r2SCAN molecular dynamics gives the recoil ejection of S from the surface of S/Mo(110) at a coverage of 1.2 atoms/nm² (outermost surface S, 4-fold coordinated to Mo, one run after a 6.759 eV kick straight out along the normal, lateral cell area 0.84 nm², 0 K) a perpendicular kinetic energy E⊥ of S at 8.59 fs of 5.55 eV, a perpendicular kinetic energy E⊥ of S at 18.82 fs of 3.48 eV, a perpendicular kinetic energy E⊥ of S at 32.4 fs of 1.75 eV, a perpendicular kinetic energy E⊥ of S at 47.91 fs of 1.02 eV, a perpendicular kinetic energy E⊥ of S at 72.15 fs of 0.55 eV and a perpendicular kinetic energy E⊥ of S at 101.88 fs of 0.34 eV.